DFT results

SrAl5Ga [#99] was studied in MACE-MPA-0 (machine-learned potential) (remark: doubtful: the cell and its end members may not have kept one structure), where its energy of mixing from SrGa6 and SrAl6 in the P4/mmm structure equals -27.59 meV/atom.